Calculated properties

* A-type La₂O₃, Ar interstitial (Arᵢ): DD-RSH-CAM nearest-neighbour Ar–O distance, charge state 0 2.57 Å
* ZrSiO4 (I41/amd), interstitial Ar: HSE06 hybrid DFT (remark: this charge state isn't settled) nearest-neighbour Ar–O distance, charge state 0 2.32 Å, nearest-neighbour Ar–O distance, charge state -1 2.36 Å, nearest-neighbour Ar–O distance, charge state -2 2.35 Å